First-principles data

DFT-LDA run on BeCd3Te4 [P-43m] (remark: doubtful) finished: mean clamped-ion dielectric constant = 8.981, zero-frequency electronic refractive index (directional average) = 2.997
DFT (PBEsol) run on CsRbSiH6 [F-43m] finished: mean clamped-ion dielectric constant = 3.229, zero-frequency electronic refractive index (directional average) = 1.797, birefringence (n_e − n_o) = 0.000
DFT (r2SCAN) run on K2CaSnO4 [P2/m, monoclinic] finished: mean clamped-ion dielectric constant = 3.337, zero-frequency electronic refractive index (directional average) = 1.827
DFT (PBEsol) run on HgInAlTe4 [I-4, tetragonal] (remark: doubtful) finished: mean clamped-ion dielectric constant = 10.85, zero-frequency electronic refractive index (directional average) = 3.293
r²SCAN+D4 run on monoclinic Ga2S3 [Cc, monoclinic] finished: mean clamped-ion dielectric constant = 5.461, zero-frequency electronic refractive index (directional average) = 2.337; vs experimental value: Ga2S3 (γ, F-43m): electronic permittivity 5.8 (298 K, infrared reflectivity)
DFT (PBEsol) run on Sn2Pb4SiO8 [I-4m2, tetragonal] finished: mean clamped-ion dielectric constant = 5.492, zero-frequency electronic refractive index (directional average) = 2.344, birefringence (n_e − n_o) = -0.029
DFT (r2SCAN) run on MgAu2GeS4 [I-4] (remark: doubtful) finished: mean clamped-ion dielectric constant = 8.159, zero-frequency electronic refractive index (directional average) = 2.857
r²SCAN+D3(BJ) run on Y2Se2S [P-1] finished: mean clamped-ion dielectric constant = 5.996, zero-frequency electronic refractive index (directional average) = 2.449
DFT-LDA run on C [Fd-3m, cubic], -3% biaxial strain in the (110) plane finished: mean clamped-ion dielectric constant = 5.737, zero-frequency electronic refractive index (directional average) = 2.395; vs experimental value: unstrained C (diamond, Fd-3m): electronic permittivity 5.67 (square of refractive index, labelled sodium D line), refractive index 2.42 (at 514.5 nm)
DFT (PBEsol) run on AgGaBr4 [C2, monoclinic] finished: mean clamped-ion dielectric constant = 3.634, zero-frequency electronic refractive index (directional average) = 1.906
DFT (PBEsol) run on CaGa2Se4 [Cccm, orthorhombic] finished: mean clamped-ion dielectric constant = 7.529, zero-frequency electronic refractive index (directional average) = 2.744
DFT (r2SCAN) run on Bi2SiO5 [Cmc2_1, orthorhombic] finished: mean clamped-ion dielectric constant = 4.551, zero-frequency electronic refractive index (directional average) = 2.133
DFT (PBEsol) run on In2Ga4AlP7 [Imm2], +2% uniaxial strain along [100], other dimensions held (remark: doubtful) finished: mean clamped-ion dielectric constant = 10.70, zero-frequency electronic refractive index (directional average) = 3.270
DFT (r2SCAN) run on Mg3Zn2S2SeTe2 [Cm, monoclinic] finished: mean clamped-ion dielectric constant = 5.261, zero-frequency electronic refractive index (directional average) = 2.294
DFT-LDA run on Sr2SbBr [I4_1/amd, tetragonal] (remark: doubtful) finished: mean clamped-ion dielectric constant = 8.171, zero-frequency electronic refractive index (directional average) = 2.858
DFT (r2SCAN) run on Cu3TaSe3Te [R3m] finished: mean clamped-ion dielectric constant = 7.044, zero-frequency electronic refractive index (directional average) = 2.654